Calculations on a sheet of CaH₂O₂ with PBE yield a lowest zone-centre optic mode frequency (negative when imaginary) of 233.1 cm-1. Calculations on CaAg₄PSb (R3m) with PET-MAD-S 1.6 (machine-learned potential) yield an arithmetic mean of the Voigt and Reuss shear moduli of 13.87 GPa, a polycrystalline Young's modulus (Hill) of 38.69 GPa, a C11 of 114.8 GPa, a C12 of 64.13 GPa, a C13 of 33.84 GPa and a C33 of 80.24 GPa. With r2SCAN, we obtain for ordered Mg₀.₁₂₅Zn₀.₈₇₅O (Pm) (remark: doubtful: it includes the strain energy of another functional's geometry) a formation energy per atom of -1.81 eV atom⁻¹. With PBE, we obtain for Ti2SiGe (C2/m) (+1.2% biaxial strain in the (001) plane) a density of states within about 0.2 eV of the Fermi energy of 0.544 states/eV per atom, an energy relative to the unstrained structure of 2.284 meV atom⁻¹ and a half-trace of the in-plane stress tensor (compression negative) of 1.820 GPa. With PET-OMat-S (machine-learned potential), we obtain for Ru₄Pt₂NiAl₇ (P4mm) a volume of 13.6 Å^3/atom. Calculations on Al₃PAs₂ (Imm2) (+1% uniaxial deformation along [100]) with PBE yield an a-axis length of 4.041 Å, a b-axis length of 11.99 Å, a lattice parameter c of 5.624 Å, a calculated density of 3.189 g/cm3, an average nearest-neighbour interatomic distance of 2.423 Å and a shortest As–X distance (X in the first shell) of 2.478 Å. With LDA, we obtain for HfV2W3 (Cmmm) a volume of 15.1 Å^3/atom. With LDA, we obtain for Bi₂SbTe₃ (P-3m1) a formation energy per atom of -0.05 eV atom⁻¹. With PBEsol, we obtain for Sr2ScNbO6 (C2/c) a calculated density of 5.266 g/cm3, an average nearest-neighbour interatomic distance of 2.113 Å, an a-axis length of 7.972 Å, a b-axis length of 8.094 Å, a lattice parameter c of 7.996 Å and a lattice angle β of the conventional cell of 90.02 deg. Calculations on Li6O2ClBr (P4/mmm) with HSE06@PBE yield a calculated energy band gap of 6.17 eV. With PBE, we obtain for a sheet of GeSe (+2.25% uniaxial strain along a shortest lattice vector, other dimensions held) (remark: without LO-TO splitting) a highest-frequency Γ mode without LO–TO splitting of 235 cm-1. With PBEsol, we obtain for BaSrRu₂O₆ (Fm-3m) ((111) biaxial strain, ε = -0.5%) a density of states within about 0.2 eV of the Fermi energy of 0.540 states/eV per atom, a spin polarization near the Fermi level of 7.57 %, a largest local spin magnetic moment μ_spin of 0.812 μB, an energy relative to the unstrained structure of 0.755 meV atom⁻¹ and a half-trace of the in-plane stress tensor (compression negative) of -1.555 GPa. Calculations on ordered Ge₂.₅Si₁.₅C (R3m) ((0001) biaxial strain, ε = -3%) with MACE-MPA-0 (machine-learned potential) yield a volume of 17.0 Å^3/atom. With PBE, we obtain for W₂Ag (Fmmm) (+1.5% uniaxial deformation along [100]) a volume of 16.6 Å^3/atom. Calculations on hexagonal La₂O₃ (P-3m1) (+2% [1-100] uniaxial strain, lateral dimensions fixed) with r2SCAN+D3(BJ)-ATM (remark: doubtful) yield an electron effective mass of 1.35 mₑ. Calculations on TaNbO₅ (Pm) (+3% [001] uniaxial strain, lateral dimensions fixed) with vdW-DF-cx (remark: doubtful) yield a hole conductivity effective mass (directional harmonic mean) of 2.123 mₑ.